First-principles data

Formula & Case & Method & Remark & Indium-115 quadrupolar coupling C_Q [MHz] \\
\hline
a-InGaZnO$_4$ (cooling rate 270 K/ps) & In atom (bonded to 6 O; 2.68 Å from the defect) at an O vacancy holding one H (charge +1; as H on metal; the missing O was bonded to 2 In and 2 Zn; nearest metals Zn at 1.8 Å, Zn at 1.8 Å, In at 2.6 Å, In at 2.7 Å and Ga at 2.8 Å) & LAK on r²SCAN geometries & such values missed their lab check, which had only other elements; a learned potential made the glass & 327 \\